Computed values

With optPBE-vdW, we obtain for Pd7CuAu (Cm) an electronic density of states near the Fermi level (within about 0.4 eV) of 1.454 states/eV per atom and a Pd7Cu2–Pd7Au2 mixing energy (C2/m endmembers as reference) of -1.189 meV/atom.